Relaxed structures from a DFT study of these cases:
- an As vacancy with added F near the interface of Al2O3 on In-terminated InAs(001)
- an As vacancy near the interface of Al2O3 on In-terminated InAs(001)

They can include metastable forms and reference structures, such as a clean host or a free molecule. Learned potentials proposed many of the starting structures, and made any amorphous part.

A periodic cell (Al62As39FH2In48O104), relaxed in r2SCAN:
256
Lattice="12.2171 0 0 0 12.2171 0 -0.1269 -0.2775 28.9809" pbc="T T T"
O 8.17 8.067 0.024
O 10.171 10.107 0
In 2.689 0.232 0.32
In 6.15 3.043 0.533
In 6.305 8.766 0.535
In 11.969 9.079 0.459
In 8.952 6.16 0.57
In 9.218 11.906 0.669
As 1.374 4.267 1.399
As 4.41 7.372 1.649
As 4.41 1.555 1.841
As 1.452 10.636 1.772
As 10.743 1.427 1.89
As 7.393 10.65 2.01
As 7.51 4.616 2.105
As 10.649 7.47 2.051
In 0.074 5.864 3.235
In 2.995 9.036 3.22
In 2.855 3.086 3.29
In 5.882 0.004 3.441
In 9.15 3.01 3.365
In 9.059 9.084 3.391
In 0.01 12.132 3.432
In 5.884 6.092 3.477
As 1.473 7.524 4.808
As 1.475 1.506 4.92
As 7.549 1.488 4.867
As 4.378 4.518 4.934
As 10.683 4.522 4.9
As 7.497 7.607 4.929
As 4.415 10.579 4.891
As 10.612 10.616 4.891
In 6.013 3.018 6.389
In 12.138 2.988 6.45
In 9.079 6.068 6.389
In 12.133 9.047 6.375
In 2.934 12.144 6.44
In 9.036 12.123 6.39
In 2.943 6.097 6.469
In 6.011 9.136 6.454
As 10.576 1.431 7.899
As 4.508 1.464 7.925
As 7.533 4.551 7.934
As 1.401 4.563 7.977
As 4.521 7.586 7.982
As 10.533 7.637 7.973
As 1.392 10.608 7.952
As 7.526 10.652 7.997
In 9.042 2.943 9.389
In 3.007 3.044 9.414
In 5.986 -0.046 9.519
In 6.043 6.07 9.539
In 12.062 6.101 9.469
In 3.008 9.148 9.468
In 12.017 12.109 9.471
In 9.032 9.167 9.605
As 1.466 1.429 10.873
As 10.496 4.491 10.948
As 1.433 7.629 10.912
As 7.508 1.528 11.007
As 4.481 4.52 11.04
As 7.499 7.607 11.137
As 4.463 10.685 11.068
As 10.49 10.782 11.177
In 0.166 3.226 12.189
In 2.911 6.11 12.474
In 0.026 9.245 12.462
In 2.886 -0.011 12.585
In 5.98 2.96 12.593
In 9.032 5.991 12.598
In 5.942 9.169 12.691
In 8.805 0.074 12.765
As 10.957 7.356 13.711
As 1.554 4.387 14.039
F 9.346 1.718 14.12
As 4.175 7.73 14.08
As 1.097 11.024 14.074
As 4.503 1.393 14.194
As 7.437 4.502 14.159
As 7.475 10.653 14.283
H 7.777 7.536 14.758
In 9.169 8.687 15.05
In 0.052 5.922 15.486
In 5.829 6.176 15.453
In 2.683 9.615 15.483
In 3.416 3.313 15.592
In 8.536 2.848 15.902
In 11.037 11.811 15.853
In 5.726 11.938 15.903
O 10.868 9.547 16.087
O 4.563 10.026 16.324
O 4.094 5.151 16.408
O 7.09 1.425 16.453
O 10.867 5.145 16.655
O 1.494 6.66 16.929
O 6.292 7.648 16.866
O 9.226 7.521 17.226
O 8.217 4.619 17.399
O 1.533 9.475 17.358
O 2.46 -0.092 17.542
O 2.828 2.681 17.468
Al 9.543 5.799 17.51
Al 4.963 8.707 17.456
O 8.544 9.778 17.452
O 0.01 1.324 17.583
Al 3.077 6.007 17.591
O 9.628 2.479 17.723
Al 10.335 9.113 17.684
Al 7.643 8.282 17.82
Al 1.693 1.368 17.96
Al 0.982 7.958 18.033
O 5.517 0.064 18.117
O 3.881 7.49 18.146
Al 6.925 1.151 18.186
O 6.151 9.51 18.545
Al 2.116 10.737 18.453
Al 11.086 2.073 18.63
Al 8.544 3.488 18.741
O 11.556 8.215 18.688
O 10.512 10.715 18.664
Al 8.73 10.96 18.737
O 8.192 0.305 18.92
O 6.962 2.716 18.994
O 2.582 4.967 18.989
O 3.636 10.018 19.005
Al 3.049 3.262 19.146
Al 5.148 10.899 19.104
O 9.665 5.706 19.288
O 5.54 5.062 19.448
O 7.564 7.508 19.432
O 1.749 7.599 19.554
O 1.842 2.046 19.677
O 11.834 3.375 19.653
O 0.97 11.33 19.814
Al 3.456 8.048 20.048
Al 11.36 11.423 20.012
O 10.856 0.928 20.107
Al 6.209 6.48 20.055
O 8.175 10.003 20.059
O 4.378 2.65 20.159
Al 5.923 3.548 20.154
O -0.071 5.962 20.239
O 9.428 3.335 20.256
Al 10.804 4.727 20.321
Al 1.715 5.794 20.386
O 5.241 7.899 20.421
Al 6.667 9.057 20.395
Al 11.557 7.638 20.451
Al 8.918 6.582 20.709
O 5.657 10.626 20.832
O 9.864 8.064 20.943
Al 0.711 2.728 20.976
O 3.106 6.558 21.242
Al 10.053 2.072 21.307
O 3.012 9.298 21.322
O 3.482 -0.091 21.437
O 7.356 6.087 21.356
O 10.695 10.534 21.428
Al 1.718 12.002 21.353
O 1.562 4.247 21.514
Al 9.044 9.636 21.529
Al 4.297 1.546 21.612
O 6.022 1.011 21.67
O 6.76 3.556 21.696
O 10.039 5.517 21.76
O 0.183 8.127 21.911
O 1.109 1.255 22.034
O 7.421 8.759 22.087
Al 4.156 10.439 22.056
O 11.42 2.728 22.228
Al 1.582 9.138 22.318
Al 6.684 11.666 22.259
O 0.928 10.81 22.391
O 8.382 11.124 22.407
O 8.836 1.629 22.458
Al 7.096 2.118 22.671
Al 7.034 5.143 22.789
Al 3.971 6.46 22.753
O 3.899 2.574 22.934
O 5.201 5.17 22.902
Al 11.501 10.772 23.013
O 4.809 7.92 23.197
O 5.481 10.874 23.233
Al 1.355 4.625 23.264
O 10.933 0.216 23.445
Al 9.029 0.149 23.545
Al 0.072 1.589 23.474
O 8.491 4.442 23.548
Al 10.258 5.277 23.54
O -0.031 5.646 23.465
Al 6.513 8.13 23.487
O 3.121 10.468 23.645
O 7.202 0.572 23.845
Al -0.068 7.5 23.754
O 1.733 8.273 23.803
Al 4.776 3.73 23.852
O 2.754 5.616 23.889
O 7.144 6.582 24.09
O 11.472 9.416 24.127
O 6.38 2.896 24.208
O 1 3.132 24.164
O 10.335 6.928 24.273
Al 4.385 11.332 24.496
Al 2.692 9.23 24.976
O 8.981 11.337 25.034
O 4.592 0.726 25.071
O 0.76 0.868 25.137
Al 8.345 3.681 25.136
O 6.588 9.074 25.06
O 10.113 4.169 25.238
Al 6.512 1.314 25.373
O 4.492 4.59 25.461
Al 3.341 5.993 25.57
O 0.28 7.552 25.639
Al 7.507 10.481 25.599
O 3.565 7.786 25.72
Al 1.326 2.473 25.774
O 4.249 10.191 25.839
O 8.201 2.052 25.907
Al 7.301 6.447 25.873
Al 11.992 9.333 25.855
Al 10.453 6.997 26.025
O 1.454 10.157 25.963
O 7.262 4.66 26.2
Al 5.175 8.465 26.244
O 6.481 11.764 26.281
O 11.428 10.981 26.399
Al 0.746 11.801 26.368
Al 4.119 1.444 26.616
O 2.794 2.455 26.615
O 8.759 7.148 26.556
Al 9.746 11.169 26.647
O 5.655 2.314 26.74
Al 5.625 4.121 26.732
O 5.842 6.915 26.686
Al 10.941 4.063 26.77
O 0.203 3.135 26.928
O 10.729 8.535 26.936
O 2.264 5.685 26.951
O 11.383 5.753 27.022
O 8.416 10.007 27.018
Al 0.745 6.634 27.106
Al 5.128 11.022 27.171
Al 8.759 1.837 27.607
O 4.053 0.042 27.748
O 9.554 0.268 27.739
Al 9.109 8.611 27.815
O 5.484 9.441 27.798
O 0.999 0.411 27.943
O 10.093 2.962 27.878
H 9.103 5.053 28.099
O 4.973 4.325 28.363
O 0.966 7.609 28.488
In 11.957 2.092 28.751
O 7.585 1.648 28.856
In 3.13 5.268 28.924

A periodic cell (Al62As39FH2In48O104), relaxed in r2SCAN:
256
Lattice="12.2171 0 0 0 12.2171 0 -0.1269 -0.2775 28.9809" pbc="T T T"
In 3.273 5.449 0.012
In 2.679 0.18 0.327
In 6.297 8.747 0.512
In 11.928 9.026 0.491
In 6.143 2.994 0.607
In 8.93 6.129 0.552
In 9.216 11.838 0.635
As 1.376 4.189 1.44
As 4.434 7.312 1.639
As 1.447 10.569 1.773
As 10.721 1.327 1.908
As 4.396 1.484 1.864
As 7.399 10.596 1.999
As 7.54 4.567 2.122
As 10.624 7.401 2.067
In 0.063 5.792 3.245
In 2.99 8.951 3.204
In 2.844 3.001 3.335
In 9.139 2.912 3.38
In 9.047 9.026 3.41
In 5.885 12.144 3.445
In 5.888 6.027 3.49
In 0.009 12.043 3.45
As 1.497 7.426 4.8
As 1.472 1.406 4.939
As 7.536 1.402 4.888
As 4.387 4.438 4.948
As 10.712 4.39 4.882
As 7.509 7.524 4.939
As 4.437 10.471 4.864
As 10.618 10.531 4.92
In 9.095 5.926 6.333
In 5.984 2.909 6.429
In 12.165 8.94 6.37
In 2.979 12.04 6.41
In 9.061 12.069 6.418
In 12.138 2.873 6.486
In 2.926 5.983 6.5
In 6.011 9.043 6.46
As 7.56 4.438 7.901
As 10.65 7.381 7.894
As 1.433 10.533 7.916
As 4.458 1.363 7.963
As 10.577 1.361 7.971
As 1.433 4.398 8.021
As 4.521 7.483 7.983
As 7.54 10.566 7.98
In 9.115 8.933 9.355
In 3.021 9.079 9.441
In 9.059 2.924 9.468
In 6.022 5.897 9.496
In -0.042 12.098 9.476
In 6.01 12.113 9.509
In 2.917 2.843 9.576
In 12.057 5.835 9.556
As 1.522 7.427 10.84
As 7.604 7.459 10.93
As 10.66 10.451 10.86
As 7.514 1.468 11.027
As 4.622 4.244 11.035
As 4.459 10.634 11.054
As 1.192 1.521 11.153
As 10.477 4.372 11.154
In 9.051 11.978 12.239
In 3.022 5.864 12.321
In -0.021 8.898 12.323
In 6.166 9.083 12.4
In 2.952 0.13 12.479
In 8.87 5.88 12.658
In 6.163 2.889 12.861
In 11.655 2.84 13.025
F 10.635 0.875 13.119
As 4.757 7.261 13.706
As 10.747 7.406 13.833
As 1.58 10.44 13.827
As 1.456 4.449 13.943
As 7.59 10.688 13.941
As 4.423 1.4 14.246
As 7.698 4.327 14.477
In 3.34 8.92 15.027
In 9.252 9.102 15.114
In 3.215 3.377 15.513
In 0.051 6.033 15.46
In 5.898 5.866 15.705
H 8.151 7.761 15.665
In 5.909 11.905 15.705
In 10.296 3.081 15.759
O 7.14 1.292 15.903
O 4.854 10.057 16.007
In 0.461 10.896 16.04
O 11.039 9.717 16.297
O 4.005 5.11 16.517
O 10.886 5.013 16.66
O 1.304 6.776 17.001
O 6.332 7.496 17.01
O 3.676 7.826 16.986
Al 5.141 8.777 17.198
O 2.389 2.686 17.318
O 8.961 2.683 17.344
O 1.137 0.141 17.401
O 8.533 9.698 17.382
O 9.75 7.59 17.523
Al 7.335 1.368 17.614
Al 2.99 6.211 17.554
Al 7.964 7.967 17.566
O 1.562 9.811 17.608
O 11.446 2.106 17.658
Al 9.817 5.867 17.727
O 8.154 5.322 17.77
Al 0.913 1.808 17.892
Al 10.544 9.163 17.893
O 6.168 0.012 17.997
Al 1.252 8.167 18.115
O 8.742 0.494 18.367
Al 8.189 3.755 18.51
O 5.71 9.619 18.594
Al 8.678 11.002 18.553
Al 1.882 11.261 18.586
Al 9.992 1.798 18.68
O 6.733 2.754 18.669
O 10.453 10.7 18.83
Al 2.937 3.199 18.946
O 2.598 4.939 18.94
O 11.901 8.446 18.91
Al 5.174 11.254 19.02
O 3.5 11.529 18.95
O 2.443 7.446 19.222
O 7.611 7.67 19.332
O 5.549 5.096 19.386
O 10.026 5.856 19.465
O 1.561 2.209 19.563
O 9.195 3.055 19.822
Al 6.361 6.491 19.883
Al 5.818 3.504 20.002
O 8.025 10.25 19.963
O 0.808 11.565 20.025
O 4.22 2.652 20.064
O 10.676 0.992 20.237
Al 6.576 9.154 20.193
Al 11.203 11.535 20.183
O 0.231 6.221 20.348
O 5.261 7.82 20.311
Al 1.927 5.711 20.423
O 11.532 3.438 20.5
Al 3.549 7.956 20.506
Al 11.13 5.087 20.578
Al 11.623 7.86 20.57
Al 9.024 6.652 20.774
O 5.554 10.766 20.787
O 9.878 8.19 20.93
Al 0.825 2.828 21.036
O 7.442 6.078 21.239
O 2.959 9.452 21.224
Al 10.083 2.432 21.34
Al 8.923 9.755 21.437
O 6.692 3.581 21.547
O 3.077 6.557 21.462
Al 1.533 -0.031 21.558
O 5.917 1.089 21.641
Al 4.223 1.662 21.628
O 1.713 4.257 21.573
O 10.601 10.574 21.554
O 3.292 0.099 21.66
O 10.079 5.587 21.872
O 7.356 8.807 21.926
Al 4.092 10.653 21.947
O 0.285 8.335 21.96
O 0.82 1.457 22.136
Al 6.594 11.747 22.238
O 8.765 1.673 22.298
O 8.268 11.174 22.36
Al 1.654 9.358 22.519
Al 7.071 2.186 22.587
O 0.838 10.961 22.582
Al 7.073 5.153 22.704
O 3.812 2.719 22.916
O 10.949 3.012 22.929
Al 4.023 6.433 22.93
O 5.261 5.181 22.961
O 4.822 7.944 23.113
Al 11.395 10.786 23.145
O 5.374 10.95 23.189
Al 8.97 0.224 23.447
Al 1.484 4.617 23.356
O 0.114 5.654 23.378
Al 6.531 8.164 23.377
O 10.836 0.254 23.518
O 8.454 4.347 23.507
Al 10.405 4.993 23.581
O 3.037 10.395 23.596
Al 12.04 1.752 23.67
O 7.157 0.614 23.775
Al -0.005 7.461 23.804
O 1.774 8.248 23.844
Al 4.777 3.75 23.897
O 2.837 5.606 24.019
O 7.211 6.624 23.967
O 6.332 2.874 24.159
O 11.457 9.37 24.192
O 1.047 3.188 24.288
O 10.456 6.747 24.302
Al 4.272 11.327 24.46
O 8.929 11.355 24.946
O 4.474 0.714 25.046
O 6.565 9.087 24.963
Al 8.331 3.643 25.119
Al 2.667 9.192 25.069
O 0.619 0.935 25.238
Al 6.48 1.306 25.321
O 10.06 4.163 25.338
O 4.496 4.534 25.528
Al 7.485 10.477 25.528
Al 3.408 5.97 25.709
O 0.366 7.536 25.689
Al 7.31 6.416 25.762
O 3.57 7.77 25.76
O 4.207 10.172 25.795
O 8.169 2.023 25.888
Al 1.304 2.494 25.887
Al 11.981 9.284 25.911
Al 10.439 6.914 26.032
O 1.431 10.171 25.997
O 7.248 4.639 26.15
Al 5.203 8.451 26.18
O 6.439 11.748 26.201
O 11.382 10.939 26.41
Al 0.677 11.804 26.409
O 5.826 6.869 26.538
O 8.735 7.126 26.488
Al 4.093 1.41 26.628
Al 9.698 11.19 26.55
O 5.638 2.263 26.695
O 2.762 2.41 26.739
Al 5.656 4.059 26.762
Al 10.886 4.05 26.874
O 10.728 8.449 26.947
O 8.423 9.976 26.924
O 0.169 3.149 27.032
O 2.291 5.659 27.042
O 11.394 5.73 27.067
Al 5.116 10.995 27.126
Al 0.756 6.607 27.163
Al 8.712 1.8 27.603
O 4.046 -0.008 27.744
O 9.5 0.229 27.705
O 5.519 9.41 27.726
Al 9.091 8.583 27.767
O 10.045 2.91 27.938
O 0.957 0.372 27.992
H 9.095 5.053 28.057
O 5.011 4.269 28.391
O 0.965 7.592 28.537
O 7.523 1.596 28.83
In 11.932 2.057 28.821
O 8.009 7.739 28.933
O 10 9.751 28.977

A periodic cell (Al62As39FH2In48O104), relaxed in r2SCAN:
256
Lattice="12.2171 0 0 0 12.2171 0 -0.1269 -0.2775 28.9809" pbc="T T T"
In 3.287 5.447 0.019
O 10.135 10.038 0.002
In 2.689 0.178 0.33
In 8.947 6.135 0.547
In 6.305 8.746 0.5
In 11.938 9.041 0.479
In 6.165 2.983 0.601
In 9.214 11.855 0.625
As 1.382 4.192 1.435
As 4.44 7.322 1.636
As 1.452 10.579 1.78
As 10.732 1.341 1.898
As 4.407 1.491 1.862
As 7.401 10.605 1.984
As 7.554 4.571 2.114
As 10.639 7.414 2.061
In 0.078 5.803 3.231
In 3.002 8.966 3.201
In 2.857 3.017 3.323
In 9.167 2.933 3.371
In 9.055 9.044 3.386
In 0.017 12.069 3.442
In 5.897 12.154 3.436
In 5.906 6.043 3.472
As 1.505 7.438 4.791
As 1.48 1.432 4.935
As 7.566 1.41 4.867
As 10.717 4.429 4.887
As 4.402 4.458 4.927
As 7.513 7.553 4.924
As 4.448 10.49 4.864
As 10.616 10.559 4.898
In 9.101 5.977 6.331
In 12.159 8.964 6.328
In 6.022 2.937 6.377
In 2.981 12.06 6.399
In 9.058 12.071 6.42
In 12.159 2.918 6.474
In 2.962 6.015 6.48
In 6.022 9.063 6.46
As 4.52 1.378 7.906
As 10.585 1.393 7.939
As 7.54 4.494 7.878
As 10.605 7.492 7.893
As 1.456 10.504 7.881
As 1.447 4.465 8.004
As 4.54 7.508 7.994
As 7.539 10.576 8.004
In 9.05 2.969 9.397
In 12.136 12.038 9.376
In 3.035 2.922 9.455
In 6.053 5.956 9.529
In 12.099 6.004 9.48
In 9.07 8.973 9.47
In 3.028 9.078 9.468
In 5.986 12.107 9.519
As 1.481 1.328 10.898
As 1.496 7.515 10.919
As 10.663 10.513 10.926
As 7.493 1.528 10.956
As 10.502 4.501 10.981
As 4.552 4.376 11.056
As 7.589 7.457 11.074
As 4.457 10.62 11.085
In 9.075 -0.09 12.223
In 12.108 2.888 12.236
In 2.939 5.932 12.453
In 6.036 9.037 12.53
In 0.067 9.078 12.464
In 2.894 -0.069 12.646
In 6.077 2.929 12.726
In 9.064 5.938 12.723
F 10.606 1.406 12.819
As 10.852 7.49 13.913
As 7.585 10.738 13.899
As 1.367 4.322 13.963
As 4.394 7.5 13.98
As 4.484 1.366 14.227
As 1.221 10.758 14.151
As 7.668 4.304 14.351
In 9.236 9.175 15.151
In 9.17 2.009 15.436
In 3.181 3.243 15.521
In 0.008 5.92 15.531
In 2.868 9.217 15.547
In 5.845 5.915 15.65
H 8.183 7.774 15.555
In 5.907 11.837 15.726
O 7.295 1.196 16.026
In 11.6 12.019 15.963
O 4.74 10.065 16.115
O 10.95 9.969 16.282
O 4.024 4.98 16.465
O 10.964 5.126 16.849
O 6.391 7.526 16.92
O 1.406 6.686 16.976
O 1.183 0.067 17.224
O 3.763 7.682 17.19
Al 5.15 8.731 17.216
O 8.244 9.828 17.268
O 2.375 2.62 17.354
O 8.987 2.612 17.428
Al 3.052 6.066 17.534
O 1.739 9.602 17.49
O 9.711 7.74 17.567
Al 7.928 8.092 17.602
Al 9.791 5.962 17.739
Al 7.25 1.326 17.791
O 11.454 1.642 17.806
O 8.158 5.317 17.762
Al 10.734 9.197 17.844
O 5.977 0.075 17.959
Al 0.953 1.652 17.963
Al 1.328 8.042 18.128
Al 1.83 11.13 18.376
O 8.637 0.444 18.506
Al 8.232 3.761 18.512
O 5.685 9.607 18.611
Al 8.645 10.937 18.55
O 6.729 2.789 18.703
Al 9.964 1.733 18.758
O 10.412 10.657 18.817
O 2.624 4.893 18.947
O 11.979 8.437 18.895
O 3.397 11.455 18.93
Al 2.937 3.152 18.971
Al 5.074 11.22 19
O 7.55 7.702 19.324
O 5.529 5.124 19.416
O 2.367 7.375 19.368
O 9.983 5.9 19.485
O 1.594 2.14 19.611
O 9.19 3.052 19.865
Al 6.36 6.508 19.915
O 0.763 11.532 19.881
Al 5.812 3.539 20.036
O 8.021 10.206 19.973
O 4.237 2.647 20.081
Al 6.549 9.159 20.212
Al 11.175 11.511 20.17
O 10.603 0.941 20.337
O 0.207 6.176 20.337
Al 1.933 5.728 20.413
O 5.253 7.822 20.375
O 11.537 3.394 20.456
Al 11.105 5.04 20.515
Al 11.632 7.824 20.563
Al 3.541 7.924 20.557
O 5.532 10.785 20.773
Al 9.053 6.623 20.853
Al 0.821 2.814 21.049
O 9.888 8.165 20.969
O 7.449 6.087 21.265
O 2.972 9.434 21.25
Al 1.529 -0.049 21.409
Al 10.081 2.415 21.378
Al 8.917 9.735 21.449
O 3.095 6.512 21.512
O 10.595 10.54 21.541
O 3.286 0.1 21.619
Al 4.221 1.658 21.639
O 6.69 3.589 21.577
O 1.708 4.247 21.568
O 5.919 1.093 21.662
O 10.107 5.521 21.873
Al 4.076 10.668 21.938
O 0.298 8.288 21.96
O 7.345 8.813 21.953
O 0.826 1.412 22.106
Al 6.59 11.747 22.249
O 8.763 1.693 22.36
O 8.269 11.18 22.352
Al 1.652 9.35 22.513
O 0.838 10.949 22.466
Al 7.064 2.186 22.613
Al 7.08 5.153 22.729
O 3.818 2.715 22.932
O 10.992 2.993 22.922
O 5.276 5.176 23.003
Al 4.033 6.42 22.972
Al 11.417 10.782 23.108
O 4.82 7.932 23.187
O 5.355 10.949 23.183
Al 1.503 4.597 23.351
O 0.129 5.629 23.416
Al 6.534 8.164 23.402
Al 8.975 0.215 23.453
O 10.85 0.235 23.512
O 8.459 4.345 23.522
Al 10.449 4.979 23.587
O 3.008 10.418 23.608
Al 12.074 1.711 23.651
O 7.151 0.591 23.796
Al 0.016 7.447 23.796
O 1.788 8.242 23.844
Al 4.78 3.742 23.921
O 2.842 5.584 24.049
O 7.23 6.627 23.984
O 6.33 2.861 24.187
O 11.496 9.384 24.179
O 1.077 3.155 24.271
O 10.467 6.749 24.293
Al 4.258 11.333 24.458
O 6.578 9.094 24.98
O 8.939 11.352 24.952
O 4.487 0.709 25.067
Al 8.348 3.641 25.128
Al 2.679 9.187 25.068
O 0.644 0.912 25.235
Al 6.488 1.298 25.338
O 10.082 4.154 25.333
Al 7.494 10.484 25.541
O 4.504 4.527 25.556
Al 3.411 5.962 25.729
O 0.369 7.531 25.688
Al 7.327 6.415 25.774
O 3.568 7.763 25.786
O 4.219 10.169 25.788
O 8.179 2.022 25.9
Al 1.321 2.477 25.876
Al 11.997 9.285 25.902
Al 10.46 6.919 26.025
O 1.447 10.159 26.011
O 7.266 4.636 26.165
Al 5.208 8.447 26.179
O 6.454 11.752 26.229
O 11.398 10.934 26.413
Al 0.695 11.792 26.412
O 5.844 6.872 26.55
O 8.756 7.127 26.494
Al 9.717 11.19 26.549
Al 4.104 1.408 26.645
O 5.652 2.258 26.727
O 2.769 2.402 26.751
Al 5.673 4.057 26.777
Al 10.908 4.049 26.868
O 10.742 8.456 26.947
O 8.437 9.984 26.936
O 0.183 3.137 27.018
O 2.295 5.654 27.062
O 11.405 5.73 27.069
Al 5.119 10.99 27.123
Al 0.765 6.61 27.168
Al 8.733 1.802 27.605
O 9.533 0.236 27.701
O 5.517 9.408 27.727
O 4.051 -0.016 27.753
Al 9.106 8.586 27.766
O 10.06 2.919 27.939
O 0.966 0.365 27.995
H 9.103 5.052 28.057
O 5.029 4.272 28.408
O 0.973 7.598 28.541
In 11.942 2.048 28.805
O 7.56 1.579 28.851
O 8.024 7.745 28.937
